DFT results

Calculations on ordered Al0.6In0.4P0.4Sb0.6 (Imm2, no. 44) with DFT-LDA (remark: doubtful: it includes the strain energy of another functional's geometry) yield an In5P2Sb3–Al5P2Sb3 mixing energy (Imm2 endmembers as reference) of -4.740 meV per atom.